DFT results

We ran LDA on S2ScTl in P6_3/mmc, no. 194 and found that its hole mass (harmonic mean over directions) is 0.293 m_e. When FeNaO6Y2 in R-3, no. 148 is calculated with r2SCAN (remark: doubtful), the hole mass (harmonic mean over directions) is 0.972 m_e. When Cd2In2O5 in P-3m1 is calculated with PBE+D3(BJ), the hole mass (harmonic mean over directions) is 1.635 m_e. We ran r2SCAN+D3(BJ)-ATM on magnesium metasilicate in C2/m, no. 12 ([010] axis strained uniaxially by +2.25%) and found that its hole mass (harmonic mean over directions) is 2.474 m_e, its energy relative to the unstrained cell is 5.246 meV/atom and its uniaxial stress, positive in tension is 7.449 GPa. When berlinite (aluminum orthophosphate) in P3_121, no. 152 is calculated with PBEsol (remark: doubtful), the hole mass (harmonic mean over directions) is 3.784 m_e. When alpha-ZrNCl in Pmmn is calculated with LDA (VWN) (remark: doubtful), the hole mass (harmonic mean over directions) is 0.656 m_e. When potassium tetrathioantimonate in I-43m, no. 217 is calculated with LDA, the hole mass (harmonic mean over directions) is 1.446 m_e. When Mg5O6Zn in C2/m, no. 12 ([100] axis strained uniaxially by -2.4%) is calculated with PBEsol, the hole mass (harmonic mean over directions) is 1.721 m_e, the energy relative to the unstrained cell is 4.645 meV/atom and the uniaxial stress, positive in tension is -6.660 GPa. When AgO6SbSn2 in R3, no. 146 is calculated with optB88-vdW (remark: doubtful: it relaxed to a cell whose proportions differ from the given one's by over 8%), the hole mass (harmonic mean over directions) is 3.457 m_e. We ran PBEsol+D3(BJ) on cubic lanthanum aluminum oxide (-0.8% isotropic strain within the (001) plane) (remark: doubtful) and found that its hole mass (harmonic mean over directions) is 0.871 m_e. We ran rSCAN on AlAsB3P3 in P3m1, no. 156 (remark: doubtful: the gap is so narrow that the bands may be inverted) and found that its hole mass (harmonic mean over directions) is 0.380 m_e. We ran PBEsol on orthorhombic tritantalum pentanitride (-3% isotropic strain within the (001) plane) and found that its hole mass (harmonic mean over directions) is 0.501 m_e, its energy relative to the unstrained cell is 38.36 meV/atom and its mean in-plane stress, positive in tension is -16.24 GPa. When Cr3O12W in Pm, no. 6 is calculated with rVV10, the hole mass (harmonic mean over directions) is 2.292 m_e. When Bi3GeInSe7 in P3m1, no. 156 is calculated with r2SCAN, the hole mass (harmonic mean over directions) is 0.492 m_e. We ran vdW-DF2 on chromic anhydride in Ama2, no. 40 (-1.2% isotropic strain within the (001) plane) (remark: doubtful) and found that its hole mass (harmonic mean over directions) is 2.530 m_e. We ran r2SCAN on KLaSiS4 in P21/m (-1.5% uniaxial strain along [100]) (remark: doubtful) and found that its hole mass (harmonic mean over directions) is 0.724 m_e.